First-principles data

We ran LDA on r2SCAN+rVV10 geometries on a freestanding (001)-oriented brookite (Pbca) TiO2 film 6 cation layers thick (hkl in the 9.2 × 5.4 × 5.1 Å cell setting, O → 2 F substitution at a coverage of 1 per 50 Å² on each surface) (remark: not checked against measurements; these methods wrongly put other TiO2 phases below rutile) and found that its energy relative to the bulk rutile (P42/mnm) phase and free HF and H2O at 0 K is 132.8 meV per cation and its excess energy of the underlying bulk polymorph over bulk rutile (P42/mnm) is -31.7 meV per cation.